DFT results

O2(ads) on Ru(10-15) at a preadsorbed dmpd coverage of 1.2 nm⁻², 1.69 nm² cell, dmpd: 2,4-dimethylpentadienyl by optB88-vdW//rev-vdW-DF2 (remark: the same calculation in rev-vdW-DF2 missed its lab check on clean surfaces; an adsorbed state may be short-lived; it may split as it lands) -> adsorption energy (negative if bound) -3.02 eV